According to B3LYP-D4/C-PCM with 12 explicit outer waters, [YCl₂(OH)(H₂O)₄](aq) (pentagonal bipyramidal, singlet) (remark: a species may have a lower form) has an Y–Cl bond length (avg.) of 2.796 Å, an average yttrium–hydroxide bond distance of 2.199 Å, an average Y–OH₂ bond length of 2.403 Å, a number of solute–H···OH₂ hydrogen bonds to the outer waters of 8 and a nHB accepted from outer-shell waters of 8.